compound	space group	system	method	remark	defect formation enthalpy ΔHf [eV]
BaCu2GeS4	P3_121	neutral H interstitial (H_{i}), 24-atom supercell, referenced to the pure elements	PBEsol	-	1.06
TiWP2	P-3m1	neutral Ti self-interstitial (Ti_{i}), 36-atom supercell, referenced to the pure elements	r²SCAN	-	3.18
Zr3AlS	Cmcm	neutral vacancy on the Zr sublattice (V_{Zr}) (15-fold site), 30-atom supercell, referenced to the pure elements	r²SCAN+SOC	doubtful: it includes the strain energy of another functional's geometry	2.85
RuRh3	Pm-3m	neutral vacancy on the Ru sublattice (V_{Ru}), in the rhodium-rich limit, using a cell of 32 atoms	r²SCAN	doubtful	1.23
CaRuCoSi2	I-4m2	neutral Co self-interstitial (Co_{i}), 25-atom supercell, referenced to the pure elements	r²SCAN	-	2.00
Ge3C2	I-4m2	neutral Ge vacancy (site 4 of 4), 50-atom cell, Ge-rich	SevenNet-0 (machine-learned potential)	doubtful: it relaxed to a cell whose proportions differ from the given one's by over 8%	-0.29
Hf3Ta2NbC6	P-3m1	neutral Ta-on-Hf antisite defect (Ta_{Hf}) (site 2 of 2), 36-atom supercell, referenced to the pure elements	PBEsol	-	0.72
Hf2TiSe4Te2	-	neutral Hf vacancy (next to 3 Se and 3 Te) in a sheet, 27-atom cell, from the pure elements	r²SCAN	-	5.48
Au3Ag12In	P4/mmm	neutral vacancy on the Ag sublattice (V_{Ag}) (site 5 of 5), 32-atom supercell, referenced to the pure elements	SevenNet-0 (machine-learned potential)	-	0.46
LaPtPdAl2	P4/nmm	neutral vacancy on the Al sublattice (V_{Al}) (5-fold site), 30-atom supercell, referenced to the pure elements	HSE06	doubtful: it includes the strain energy of another functional's geometry	1.87
Ag4SnSe5	I4/m	neutral Se-on-Ag antisite defect (Se_{Ag}), 40-atom supercell, referenced to the pure elements	LDA	doubtful: it includes the strain energy of another functional's geometry	0.13
KAg2VO4	I-42m	neutral vacancy on the vanadium sublattice (v_{V}), 32-atom supercell, referenced to the pure elements	PBEsol	doubtful	12.88
Na4MgSi2Se6	C2	neutral Se-on-Na antisite (site 1 of 4), 26-atom cell, from the pure elements	rSCAN	doubtful: it includes the strain energy of another functional's geometry	4.01
Na2Pd3O4	Immm	neutral vacancy on the Na sublattice (V_{Na}), 36-atom supercell, referenced to the pure elements	r²SCAN+rVV10	-	2.57
TiTaRu2	Cmmm	neutral vacancy on the Ta sublattice (V_{Ta}) (next to 8 Ru, 4 Ta and 2 Ti), 24-atom supercell, referenced to the pure elements	r²SCAN	-	1.17
RhBi4	C2/m	neutral Bi vacancy, 30-atom cell, Rh-rich	PBEsol	-	0.66
full-Heusler LiRhGa2	-	neutral vacancy on the Li sublattice (V_{Li}), 64-atom supercell, referenced to the pure elements	LDA	doubtful: it includes the strain energy of another functional's geometry	0.83
TiNbCN	P-6m2	neutral N-on-C antisite defect (N_{C}) (next to 4 Nb and 1 Ti), 36-atom supercell, referenced to the pure elements	HSE06	doubtful: it includes the strain energy of another functional's geometry	-1.20
FePt2Ga	I4/mmm	neutral Ga-on-Pt antisite defect (Ga_{Pt}), 32-atom supercell, referenced to the pure elements	PET-OMat-S (machine-learned potential)	-	0.99
Cd3Hg2ZnS6	P3m1	neutral Cd vacancy (site 2 of 3), 48-atom cell, from the pure elements	PET-OMat-S (machine-learned potential)	-	3.22
Al7P2As5	I-4m2	neutral Al-on-As antisite defect (Al_{As}) (site 2 of 3), 70-atom supercell, referenced to the pure elements	HSE06	-	4.26
Cr3WMo2C6	P3m1	neutral vacancy on the Mo sublattice (V_{Mo}) (site 1 of 2), 48-atom supercell, referenced to the pure elements	PBEsol	-	5.91
CaF2	Pnma	neutral N interstitial (N_{i}), in the calcium-rich limit, using a cell of 48 atoms	PET-OMat-S (machine-learned potential)	-	6.39
ordered AlAs0.75Sb0.25	P3m1	neutral Al self-interstitial (Al_{i}), 64-atom supercell, referenced to the pure elements	LDA	doubtful: it includes the strain energy of another functional's geometry	2.25
ordered Sn0.375Ge0.625	Pmm2	neutral vacancy on the Ge sublattice (V_{Ge}) (site 3 of 3), in the tin-rich limit, using a cell of 32 atoms	PET-MAD-S 1.6 (machine-learned potential)	-	1.30
In2Ga2SSe3	P3m1	neutral S self-interstitial (S_{i}), 48-atom supercell, referenced to the pure elements	r²SCAN+rVV10	-	1.30
Pd2CuAl3	P-3m1	neutral vacancy on the Al sublattice (V_{Al}) (14-fold site), 36-atom supercell, referenced to the pure elements	PBEsol	doubtful	1.45
ZnO	Pbca	neutral Zn self-interstitial (Zn_{i}), in the zinc-rich limit, using a cell of 32 atoms	rVV10	doubtful: it includes the strain energy of another functional's geometry	3.04
Zr3IrN	Cmcm	neutral B interstitial (B_{i}), 30-atom supercell, referenced to the pure elements	r²SCAN	-	0.17
Cs2CaCd2S4	C2/m	neutral Cu interstitial, 36-atom cell, from the pure elements	r²SCAN	-	2.23
CsVS2O8	P-3	neutral Li interstitial (Li_{i}), 36-atom supercell, referenced to the pure elements	r²SCAN+D3(BJ)	doubtful: it includes the strain energy of another functional's geometry	-2.07
BaRh2P2	I4/mmm	neutral Ba vacancy, 25-atom cell, from the pure elements	r²SCAN	-	2.43